DFT results

Q: What does r2SCAN+D3(BJ) give for SeOF2 (P21/m, #11)?
A: The calculated band gap is 4.2 eV.

Task: estimate the DFT-HSE06 result for Y2RePt3Si4 (P-4m2).
Answer: calculated band gap 0.0 eV

Q: What does r2SCAN50 give for antiperovskite Ca3SnO (P = 2 GPa)?
A: The calculated band gap is 2.4 eV.

Task: estimate the HSE12s result for Ca4Sb2S (I-42d, #122) (ε_biax = +1% in the (001) plane).
Answer: calculated band gap 1.8 eV

Q: What does HSEsol give for C18H16S2 (P21/c, #14) (P = 1.5 GPa)?
A: The calculated band gap is 3.3 eV.

Q: What does DFT-PBEsol give for RbAuH2S2 (Pm)?
A: The calculated band gap is 1.1 eV.

Task: estimate the DFT-PBEsol result for NiRu4Al5 (P3m1, #156).
Answer: calculated band gap 0.0 eV

Task: estimate the DFT-HSE06 result for Ge2Bi2S2Te3 (R3m, #160) (ε_biax = +1.6% in the (0001) plane).
Answer: calculated band gap 0.8 eV

Task: estimate the v2-sregTM result for SrFe2Se4 (I4/m) (+2.4% biaxial strain in the (001) plane, other dimensions held).
Answer: calculated band gap 0.0 eV

Task: estimate the HSE06+D3(BJ) result for ordered Hf0.25Zr0.75S0.25Te1.75 (P3m1, #156) (ε_biax = -0.8% in the (0001) plane).
Answer: calculated band gap 0.0 eV

Task: estimate the optB88-vdW result for Ir2Ge3 (C2/c, #15) (constrained to the Co2Ge3 lattice).
Answer: calculated band gap 0.0 eV

Q: What does DFT-PBEsol give for Bi2Si3O9 (P63/m, #176)?
A: The calculated band gap is 3.5 eV.

Task: estimate the DFT-r2SCAN result for BaHSeBr (P63mc).
Answer: calculated band gap 3.5 eV

Task: estimate the DFT-r2SCAN result for RbNaZnO2 (C2/c, #15).
Answer: calculated band gap 2.4 eV

Task: estimate the rVV10 result for InBiSi2O7 (C2, #5).
Answer: calculated band gap 3.2 eV

Experiment gives TiO2 (I41/amd) a band gap of 3.3 eV (anatase, 298 K, stated as direct).
Task: estimate the B3LYP result for anatase TiO2 (I41/amd).
Answer: calculated band gap 4.0 eV

Task: estimate the LDA (VWN) result for Lu2SnTe (I-42d, #122).
Answer: calculated band gap 0.3 eV

Q: What does DFT-HSE06 give for Sc4Pd3In (R-3m, #166)?
A: The calculated band gap is 0.0 eV.

Task: estimate the DD-r2SCANH result for LaTaO4 (I41/amd).
Answer: calculated band gap 7.2 eV

Q: What does DFT-r2SCAN give for Ti2W3Ni (C2, #5) (P = 4 GPa)?
A: The calculated band gap is 0.0 eV.

Q: What does rev-vdW-DF2 give for CaIn2Sb (P4/mmm)?
A: The calculated band gap is 0.0 eV.

Q: What does OFR2 give for Ir3Pt2Ni (C2/m, #12)?
A: The calculated band gap is 0.0 eV.

Task: estimate the DFT-HSE06 result for SrTiNiAs2 (I-4m2) (remark: doubtful).
Answer: calculated band gap 0.4 eV

Q: What does rev-vdW-DF2 give for W2Ta3Ni (P4/mmm, #123) (+2.25% [001]/[100] shear strain)?
A: The calculated band gap is 0.0 eV.

Experimentally, Cu2Te (phase not stated) has a band gap of 1.04 eV (300 K, indirect).
Task: estimate the HSE06+D3(BJ) result for Cu2Te (C2/m).
Answer: calculated band gap 0.0 eV

Task: estimate the DFT-HSE06 result for SbB2NAs2 (Imm2).
Answer: calculated band gap 0.0 eV

Q: What does DFT-PBEsol give for ordered Hg0.75Zn0.25S0.5Te0.5 (P3m1, #156) (ε_biax = -2.4% in the (0001) plane)?
A: The calculated band gap is 0.0 eV.

Task: estimate the HSEsol result for Cs2TiF2Br4 (C2/m).
Answer: calculated band gap 2.7 eV

Task: estimate the HSE12s result for Na2PbSiSe4 (I-42m, #121).
Answer: calculated band gap 2.6 eV

Task: estimate the BLYP result for RbVBr6 (F-43m, #216) (+4.5% [001] uniaxial strain, lateral dimensions fixed).
Answer: calculated band gap 0.3 eV

Q: What does DFT-HSE06 give for Al3As2Se (P-3m1, #164)?
A: The calculated band gap is 0.0 eV.

Q: What does HISS give for C6H4F8N2O6 (P-1)?
A: The calculated band gap is 7.3 eV.